{"formula": "bare monoclinic-phase HfO2 (001) substrate", "case": "O atom (bonded to C, and to 2 Hf of the surface) of intact adsorbed CoCp(CO)2, coverage 0.95 per nm²", "xc": "r2SCAN on r2SCAN+rVV10 geometries", "remark": "the surface is metastable, as it has a lower form; a bond of the surface opens; less sure, as electrons probably drifted into a level that the hole pulls down", "Bader charge of O (with the core hole, counting its charge) [e]": -0.77, "adsorbate's gain of Bader electrons with the core hole (which overstates the charge transfer)": 0.34}
{"formula": "HfZrO4", "sg": "Pc", "case": "N on O's site next to Ti on Hf's site, polar orthorhombic phase, Hf and Zr in alternate (001) planes, charge +1, on the O site with 2 Hf at 2.04 to 2.14 Å and 1 Zr at 2.17 Å", "xc": "r²SCAN", "Bader charge of O (one atom 3.0 Å from the defect's centre) [e]": -1.29, "Bader charge of Hf (one atom 3.0 Å from the defect's centre) [e]": 2.62, "Bader charge of O (one atom 3.1 Å from the defect's centre) [e]": -1.29, "Bader charge of O (one atom 3.4 Å from the defect's centre) [e]": -1.34, "Bader charge of Zr (one atom 3.4 Å from the defect's centre) [e]": 2.67, "Bader charge of O (mean over 2 atoms 3.5 Å from the defect's centre) [e]": -1.33}
{"formula": "α-cristobalite SiO2(101) surface with 4.9 single silanol groups per nm²", "case": "O atom (in C4H10AlO3; bonded to 2 O) of the adsorbed product of the step O-AlEt2* + O3 → O-AlEt(OOOEt)* (earlier: AlEt3 monomer binds at O-H and loses Et as C2H6), coverage 0.61 per nm²", "xc": "r2SCAN on r2SCAN+rVV10 geometries", "remark": "the product may have lower forms; less sure, as electrons probably drifted into a level that the hole pulls down", "Bader charge of O (with the core hole, counting its charge) [e]": 0.02, "adsorbate's gain of Bader electrons with the core hole (which overstates the charge transfer)": 0.15}
{"formula": "monoclinic ZrO2", "sg": "P21/c", "case": "Ta on Zr's site next to interstitial H, charge 0", "xc": "r²SCAN", "Bader charge of O (one atom 1.9 Å from the defect's centre, the lower in value of 2 sorts there) [e]": -1.32, "Bader charge of O (one atom 1.9 Å from the defect's centre, the higher in value of 2 sorts there) [e]": -1.26, "Bader charge of O (one atom 2.0 Å from the defect's centre) [e]": -1.26, "Bader charge of O (one atom 2.1 Å from the defect's centre) [e]": -1.33, "Bader charge of Zr (one atom 2.7 Å from the defect's centre) [e]": 2.65, "Bader charge of O (one atom 2.8 Å from the defect's centre) [e]": -1.28}
{"formula": "alpha-alumina", "sg": "R-3c, no. 167", "case": "C–La defect pair (CO–LaAl), charge 0", "xc": "r²SCAN", "Bader charge of O (one atom 2.8 Å from the defect's centre) [e]": -1.41, "Bader charge of O (one atom 2.9 Å from the defect's centre) [e]": -1.59, "Bader charge of O (one atom 3.0 Å from the defect's centre, the lower in value of 2 sorts there) [e]": -1.67, "Bader charge of O (one atom 3.0 Å from the defect's centre, the higher in value of 2 sorts there) [e]": -1.59, "Bader charge of O (one atom 3.1 Å from the defect's centre) [e]": -1.67, "Bader charge of O (one atom 3.3 Å from the defect's centre) [e]": -1.68}
{"formula": "A-type lanthanum oxide", "case": "Ge–vacancy defect pair (GeLa–VO), charge +1, on the O site with 4 La at 2.37 to 2.45 Å", "xc": "r²SCAN", "Bader charge of O (one atom 3.6 Å from the defect's centre) [e]": -1.44, "Bader charge of La (one atom 3.8 Å from the defect's centre) [e]": 2.11, "Bader charge of La (mean over 4 atoms 4.0 Å from the defect's centre) [e]": 2.10, "Bader charge of O (one atom 4.4 Å from the defect's centre) [e]": -1.41, "Bader charge of La (one atom 5.4 Å from the defect's centre) [e]": 2.10, "Bader charge of La (one atom 5.5 Å from the defect's centre) [e]": 2.09}
{"formula": "zircon-type hafnium silicate", "case": "N–P defect pair (NO–PSi), charge -2", "xc": "r²SCAN", "Bader charge of O (one atom 4.6 Å from the defect's centre) [e]": -1.44}
{"formula": "hydroxylated wurtzite ZnO(0001) with a bridging OH density of 5.6 × 10¹⁴ cm⁻²", "case": "O atom (in HO2; bonded to O, and to 2 Zn of the surface) of the adsorbed product of the step OH* + H2O2 → OOH* + H2O, coverage 0.92 per nm²", "xc": "r2SCAN on r2SCAN+rVV10 geometries", "remark": "the slab has an unscreened polarization field; the product may have lower forms", "Bader charge of O (ground state) [e]": -0.65}